Q: What does optB88-vdW//r2SCAN+rVV10 give for methoxo(methyl)bis(methylcyclopentadienyl)hafnium adsorbed on a-SiO2 slab with 4.1 surface OH per nm² (A = 1.45 nm² per cell) (remark: not checked against measurements; one patch of a glass that a learned potential made; the reference surface relaxed to a lower form; the slab has a lower form)?
A: The adsorption energy for molecular (undissociated) adsorption, negative if favourable is -1.84 eV.